{"compound": "rhombohedral Al3 Co1 Ta2", "space_group": "R-3m", "system": "(01-12) slab, terminated by 2 Al, with Ta beneath", "method": "r2SCAN meta-GGA", "work function [eV]": 4.60}
{"compound": "orthorhombic Hf1 O2", "space_group": "Pca21", "system": "Zr–Sr defect pair (Zr_Hf–Sr_Hf)", "method": "HSE06 hybrid DFT", "remark": "the host may rearrange around Sr_Hf–Zr_Hf(+1)", "transition level above valence band (+1/0) [eV]": 0.68, "transition level below conduction band (+1/0) [eV]": 5.40}
{"compound": "rutile GeO2", "space_group": "P42/mnm", "system": "O-vacancy-assisted migration of O-site Cl, 1+ charge state", "method": "HSE06 hybrid DFT", "migration barrier (in all three dimensions) [eV]": 4.58, "top of the highest hop in which the guest moves [eV]": 3.21}
{"compound": "alpha-Li3AlH6", "system": "(01-12) slab, LiH2-terminated, with Li beneath", "method": "r2SCAN meta-GGA", "calculated gap at face [eV]": 4.04}
{"compound": "Cd3ZnSe4", "space_group": "P-43m", "system": "(110) surface, ending in CdZnSe2 over Se, from the bulk band edges", "method": "r2SCAN+rVV10", "ionization potential [eV]": 6.03}
{"compound": "InNbO4", "space_group": "C2/m", "system": "N on O's site, site 4i at 0.25 0 0.65", "method": "r2SCAN with HSE06 band edges", "zero phonon line (electron capture at charge 0) [eV]": 3.40, "relaxation energy (electron capture at charge 0) [eV]": 1.10, "mean phonon energy (electron capture at charge 0) [meV]": 55, "lower bound on the Huang Rhys factor (electron capture at charge 0)": 19.9, "classical barrier to nonradiative capture (electron capture at charge 0) [eV]": 1.21, "emission peak if radiative (electron capture at charge 0) [eV]": 2.30}
{"compound": "monoclinic ZrO2", "space_group": "P21/c", "system": "vacancy of O next to interstitial H", "method": "PBE0", "remark": "the atom fills the vacancy", "binding energy (positive if they attract) (v_O(0) + H_i(+1) → v_O–H_i(+1)) [eV]": 2.68, "binding energy (positive if they attract) (v_O(+1) + H_i(-1) → v_O–H_i(0)) [eV]": 1.77}
{"compound": "hexagonal GaN", "system": "P–Cd defect pair (P_N–Cd_Ga)", "method": "HSE06 hybrid DFT", "remark": "Cd_Ga–P_N(+5) can rearrange into a lower defect; Cd_Ga–P_N(+5) may not be converged; Cd_Ga–P_N can rearrange into a lower defect", "binding energy (positive if they attract) (Fermi level at the valence band's top) [eV]": 3.06}
{"compound": "orthorhombic H1 O1 Rb1", "space_group": "Cmc21", "system": "(110) slab, H-terminated, with O beneath, from the bulk band edges", "method": "HSE06 hybrid DFT", "electron affinity [eV]": 0.10}
{"compound": "C30H28Co2N6O10", "space_group": "P-1", "method": "r2SCAN+rVV10", "exfoliation energy [meV/Å²]": 21.6, "exfoliation energy [meV/atom]": 41, "exfoliation energy without relaxing the layer [meV/Å²]": 26.9, "layer ionisation energy [eV]": 4.37}
{"compound": "tetragonal Ca1 O5 Sr4", "space_group": "I4/m", "system": "self-trapped electron polaron", "method": "r2SCAN meta-GGA", "remark": "no self-trapped carrier was found", "trapping energy [eV]": 0.00}
{"compound": "trigonal Bi2 Ca2 Se5", "space_group": "P-3m1", "system": "Se interstitial (Se_i), growth conditions giving the lowest defect formation energy", "method": "r2SCAN+rVV10 with HSE06 band edges", "formation energy with Fermi level at valence band top (charge +2) [eV]": 0.71, "formation energy with Fermi level at valence band top (charge +1) [eV]": 1.32, "formation energy with Fermi level at valence band top (charge 0) [eV]": 1.50, "formation energy with Fermi level at valence band top (charge -1) [eV]": 3.55, "formation energy with Fermi level at valence band top (charge -2) [eV]": 4.52}